DFT results

formula  space group  method  remark  energy of formation [eV/atom]
monoclinic nickel digermanide (NiGe2)  C2/m  r2SCAN  -  -0.04
tetragonal Co7Ir intermetallic  P4/mmm  PBEsol  -  0.14
monoclinic As2Ga2In3Sb3  C2  PBEsol  -  -0.14
monoclinic Ag5Tl3 intermetallic  C2/m  r2SCAN  doubtful: the cells may differ in a second way, such as a distortion that only some of them made, so their differences needn't come from the stated change  0.12